First-principles data

AgInSeS in I212121 was studied in GW (G0W0@r²SCAN), where its QP weight at the VBM equals 0.75 and its CBM quasiparticle weight Z equals 0.79.
Cu2GaAlSe2S2 in C2 was studied in GW (G0W0@r²SCAN), where its QP weight at the VBM equals 0.72 and its CBM quasiparticle weight Z equals 0.79.
AgCuHgGeSe4 in I-4 was studied in GW (G0W0@HSE06), where its QP weight at the VBM equals 0.71 and its CBM quasiparticle weight Z equals 0.74.
Within GW (G0W0@r²SCAN), ScNbNi2Sn2 in R3m is found to have a QP weight at the VBM of 0.73 and a CBM quasiparticle weight Z of 0.71.
Within GW (G0W0@r²SCAN), CdZnO2 in Pna21 is found to have a QP weight at the VBM of 0.70 and a CBM quasiparticle weight Z of 0.78.
Within GW (G0W0@r²SCAN), cotunnite-type ThS2 is found to have a QP weight at the VBM of 0.77 and a CBM quasiparticle weight Z of 0.79.
Within GW (G0W0@r²SCAN), YZn3N3 in P63/mmc is found to have a QP weight at the VBM of 0.76 and a CBM quasiparticle weight Z of 0.80.
Cu2GaAlS4 in I-4 was studied in GW (G0W0@r²SCAN), where its QP weight at the VBM equals 0.72 and its CBM quasiparticle weight Z equals 0.79.
Within GW (G0W0@r²SCAN), AgAlTe2 in Pmn21 is found to have a QP weight at the VBM of 0.75 and a CBM quasiparticle weight Z of 0.77.
Cu2In2SeS3 in C2 was studied in GW (G0W0@HSE06), where its QP weight at the VBM equals 0.75 and its CBM quasiparticle weight Z equals 0.80.
Within GW (G0W0@r²SCAN), Ag2Ga2TeSe3 in C2 is found to have a QP weight at the VBM of 0.76 and a CBM quasiparticle weight Z of 0.79.
Within GW (G0W0@r²SCAN), AgCuInGaTe4 in I-4 is found to have a QP weight at the VBM of 0.73 and a CBM quasiparticle weight Z of 0.76.
CdGeN2 in I-42d was studied in GW (G0W0@r²SCAN), where its QP weight at the VBM equals 0.77 and its CBM quasiparticle weight Z equals 0.81.
Within GW (G0W0@r²SCAN), KCuHfS3 in Cmcm is found to have a QP weight at the VBM of 0.72 and a CBM quasiparticle weight Z of 0.77.
Within GW (G0W0@HSE06), AgCuHgSnSe4 in I-4 is found to have a QP weight at the VBM of 0.70 and a CBM quasiparticle weight Z of 0.73.
Within GW (G0W0@r²SCAN), CuZnGaSe3 in Cm is found to have a QP weight at the VBM of 0.70 and a CBM quasiparticle weight Z of 0.76.
Within GW (G0W0@HSE06), Cu2HgGeSe2S2 in Fmm2 is found to have a QP weight at the VBM of 0.74 and a CBM quasiparticle weight Z of 0.79.
Within GW (G0W0@r²SCAN), SrLaCoO4 in I4mm is found to have a QP weight at the VBM of 0.67 and a CBM quasiparticle weight Z of 0.69.
Cu2SiS3 in Imm2 was studied in GW (G0W0@r²SCAN), where its QP weight at the VBM equals 0.71 and its CBM quasiparticle weight Z equals 0.75.
SrCuSbOSe2 in P21/m was studied in GW (G0W0@r²SCAN), where its QP weight at the VBM equals 0.71 and its CBM quasiparticle weight Z equals 0.78.
Within GW (G0W0@r²SCAN), Pb4Zr3TiO12 in P1 is found to have a QP weight at the VBM of 0.77, a CBM quasiparticle weight Z of 0.75 and a theoretical E_g (with SOC) of 4.32 eV.
TlCuThSe3 in Cmcm was studied in GW (G0W0@r²SCAN), where its QP weight at the VBM equals 0.74 and its CBM quasiparticle weight Z equals 0.78.
Ag2SnSe2S in Cmc21 was studied in GW (G0W0@HSE06), where its QP weight at the VBM equals 0.76 and its CBM quasiparticle weight Z equals 0.79.
kesterite-type Cu2ZnSnSe4 was studied in GW (G0W0@HSE06), where its QP weight at the VBM equals 0.73 and its CBM quasiparticle weight Z equals 0.78.